Ru2Ir3Co in Amm2, +1% uniaxial strain along [100] | LDA | magnetic moment per atom 0.10 μB/atom